Formula & Case & Method & Remark & Relative energy of the transition state (zero: separated neutral dangling bond and HCl gas molecule) [eV] \\
\hline
three-Ga-backed As dangling-bond trap near the HfO₂-on-GaAs(110) interface & 1.2 Å into the GaAs from interface 2, the lower (110) face of GaAs against HfO2, total charge 0, reaction: among the atoms of As• + HCl, a step that breaks As-H, Hf-Cl and Hf-Cl and forms As-Cl, Hf-H and Hf-H & HSE06 hybrid DFT & one path at one site in one model; a more direct path may be much lower; not checked against measurements & 2.08 \\
a Ge dangling bond (backed by two Si and one Ge) near the interface of SiO2 on relaxed Si0.75Ge0.25(001) & 0.9 Å into the Si0.75Ge0.25 from interface 1, total charge 0, reaction: Ge• + HCl → Ge-Cl + H & HSE06 hybrid DFT & one path at one site in one model; the released atom ends up bonded, not free; an end point may not be fully relaxed; more than one step, with one saddle converged; not checked against measurements & 1.48 \\
N3≡Ga• dangling bond near the SiO₂/GaN polar-face interfaces & 0.7 Å into the GaN from interface 1, the Ga face, (0001), of GaN against SiO2, total charge 0, reaction: Ga• + HCl → Ga-Cl + H & HISS & one path at one site in one model; the released atom ends up bonded, not free; an end point may not be fully relaxed; more than one step, with one saddle converged; not checked against measurements & 1.61 \\
Ga dangling bond with two As and one O back-bond near the Al₂O₃/cation-terminated In₀.₅Ga₀.₅As(001) interface & 0.5 Å into the In0.5Ga0.5As from interface 1, the upper cation-terminated (001) face of In0.5Ga0.5As against Al2O3, total charge 0, reaction: among the atoms of Ga• + HCl, a step that breaks As-In, In-O, O-Al and Cl-H and forms In-O, In-Cl, Ga-H and Al-O & HISS & one path at one site in one model; a more direct path may be much lower; not checked against measurements & 0.47 \\
SiO2 on Si0.5Ge0.5(001) strained to Si & Si dangling bond (backed by two Si and one Ge, a centre of the Pb family) near the interface, 0.9 Å into the Si0.5Ge0.5 from interface 1, total charge 0, reaction: Si• + HCl → Si-Cl + H & RPBE & one path at one site in one model; a route with other bond changes is lower; the released atom ends up bonded, not free; not checked against measurements & 1.74 \\